Simulation summary

B-Nb2O5 (C2/c), La on Nb's site by HSE06 (remark: a further charge may be stable) → upper limit of the stable charge-state range 2 e, lowest stable charge state -2 e